Q: What does AM05 give for Ga5P4Sb (Imm2)?
A: The computed band gap is 0.65 eV.

Q: What does HSE12 give for Pt4Pd5Au3 (Cm)?
A: The computed band gap is 0.00 eV.

Q: What does PBEsol give for the La-Ti-In compound LaTi2In3 (P4/mmm) (same cell size and shape as LaSc2In3)?
A: The computed band gap is 0.00 eV.

Q: What does mBJ give for RbMg4P2As (P4/mmm) (uniaxial strain ε = +2.4% along [100])?
A: The computed band gap is 1.96 eV.